Formula & Symmetry & Case & Functional & Remark & Defect formation enthalpy ΔH_f [eV] \\
\hline
hexagonal Fe1 Ni2 & P-62m & neutral missing iron atom (VFe) (site 1 of 2), 27-atom host supercell, Fe-rich regime & MACE-MPA-0 (machine-learned potential) & - & 1.44 \\
InGaAs2 & R3 & neutral As vacancy (site 1 of 4), 32-atom cell, from the pure elements & MS1 & doubtful: it includes the strain energy of another functional's geometry & 2.61 \\
CaPtAuAl2 & P4/nmm & neutral Al interstitial, 30-atom cell, from the pure elements & HSE06 hybrid DFT & doubtful: it includes the strain energy of another functional's geometry & 1.04 \\
KAuCl4 & P21/c & neutral K interstitial, 24-atom cell, from the pure elements & r2SCAN meta-GGA & - & -2.67 \\
tetragonal La1 Se1 Sn1 & I4/mmm & neutral tin-on-selenium antisite (SnSe), 30-atom supercell, referenced to the pure elements & r2SCAN+SOC & doubtful: it includes the strain energy of another functional's geometry & 2.12 \\
orthorhombic Pb8 S1 Se7 & Pmmm & neutral sulfur self-interstitial (S_i), 32-atom supercell, referenced to the pure elements & BLYP & doubtful: it includes the strain energy of another functional's geometry & 2.20 \\
rhombohedral Pd1 Pt4 S8 & R-3m & neutral missing platinum atom (VPt) (site 2 of 2), 26-atom supercell, referenced to the pure elements & DFT-LDA & doubtful: it includes the strain energy of another functional's geometry & 1.58 \\
tetragonal Ba1 Ca1 O6 Ta2 & P4/mmm & neutral missing oxygen atom (VO) (2-fold site), 30-atom supercell, referenced to the pure elements & SevenNet-l3i5 (machine-learned potential) & doubtful: a label or description may not fit the structure that was computed & 4.52 \\
monoclinic Al4 Ga1 In3 P8 & Pm & neutral missing phosphorus atom (VP) (site 3 of 8), 32-atom supercell, referenced to the pure elements & SOGGA11 & doubtful: it includes the strain energy of another functional's geometry & 2.72 \\
monoclinic La3 Pt7 Rh2 & C2/m & neutral missing platinum atom (VPt) (7-fold site), 36-atom supercell, referenced to the pure elements & r2SCAN meta-GGA & - & 2.35 \\
monoclinic B3 Ga4 P7 & Cm & neutral missing phosphorus atom (VP) (site 2 of 7), 42-atom supercell, referenced to the pure elements & DFT (PBEsol) & - & 3.09 \\
Mg2IrAl3 & R-3m & neutral H interstitial, 24-atom cell, from the pure elements & PET-MAD-S 1.6 (machine-learned potential) & - & 0.51 \\